Simulation summary

r²SCAN predicts that Ca3 In7 Pt4 (space group C2/m, No. 12) has a lightness (L*) of 85, a redness (a*) of -1, a CIELAB b* of 8 and a CIE 1976 a,b chroma of 8. r²SCAN gives Au1 Fe4 Ti1 (space group F4̄3m, No. 216) a lightness (L*) of 81, a redness (a*) of 0.00, a CIELAB b* of 4 and a CIE 1976 a,b chroma of 4. r²SCAN gives Ga1 Ir1 Mg4 (space group I4/mcm, No. 140) a lightness (L*) of 85, a redness (a*) of -3, a CIELAB b* of 14 and a CIE 1976 a,b chroma of 14. r²SCAN gives Pt2VGa (space group P4/mmm) a lightness (L*) of 78, a redness (a*) of -1, a CIELAB b* of -3 and a CIE 1976 a,b chroma of 3. r²SCAN predicts that Al2 Ca1 Zn3 (space group P6/mmm, No. 191) has a lightness (L*) of 86, a redness (a*) of -1, a CIELAB b* of 0.00 and a CIE 1976 a,b chroma of 1. r²SCAN gives Ba2 Cu2 In1 (space group Cmmm, No. 65) a lightness (L*) of 77, a redness (a*) of 0.00, a CIELAB b* of 0.00 and a CIE 1976 a,b chroma of 0.00. r²SCAN gives In3 Nb1 Ti4 (space group I4/mmm, No. 139) a lightness (L*) of 80, a redness (a*) of -2, a CIELAB b* of 6 and a CIE 1976 a,b chroma of 6. r²SCAN predicts that Nb3W2Mo3 (space group Immm) has a lightness (L*) of 81, a redness (a*) of 2, a CIELAB b* of -2 and a CIE 1976 a,b chroma of 2. r2SCAN+rVV10 predicts that Cl15 Pd1 Zr6 (space group Im3̄m, No. 229) has a lightness (L*) of 47, a redness (a*) of 2, a CIELAB b* of -12 and a CIE 1976 a,b chroma of 12. r²SCAN predicts that Ag1 Al2 Ga1 (space group P4/mmm, No. 123) has a lightness (L*) of 93, a redness (a*) of 1, a CIELAB b* of -1 and a CIE 1976 a,b chroma of 1. r²SCAN gives B2 Fe4 Sc1 (space group Cmmm, No. 65) a lightness (L*) of 79, a redness (a*) of 0.00, a CIELAB b* of 2 and a CIE 1976 a,b chroma of 2. r²SCAN gives Sr3Tl5 (space group Cmcm) a lightness (L*) of 85, a redness (a*) of 1, a CIELAB b* of 4 and a CIE 1976 a,b chroma of 4. r²SCAN gives TiTaVRh (space group P4mm) a lightness (L*) of 79, a redness (a*) of 0.00, a CIELAB b* of 6 and a CIE 1976 a,b chroma of 6. r²SCAN predicts that Sc3 Si8 Zr1 (space group Pmm2, No. 25) has a lightness (L*) of 78, a redness (a*) of 1, a CIELAB b* of 5 and a CIE 1976 a,b chroma of 5. r²SCAN predicts that Mg1 Pd3 Sr2 Zn4 (space group P4̄m2, No. 115) has a lightness (L*) of 87, a redness (a*) of -3, a CIELAB b* of 12 and a CIE 1976 a,b chroma of 12. r²SCAN gives Al1 Ba1 Ni2 (space group Pmmn, No. 59) a lightness (L*) of 78, a redness (a*) of -2, a CIELAB b* of 1 and a CIE 1976 a,b chroma of 2.